Computed values

## rhombohedral TaSTe in R3m, isolated sheet, 4-layer slab
optB86b-vdW results
electronic DOS in a window of about ±0.2 eV centered on the Fermi energy: 0.928 states/eV per atom

## FeCo2Ni in P4/mmm, Al substituting for Fe, 25% Al
PBEsol results
cell parameter a: 3.471 Å
lattice parameter c: 3.523 Å
doped-site bond distance d_avg, averaged over the 12 nearest neighbours: 2.487 Å
change in average atomic volume: 0.427 %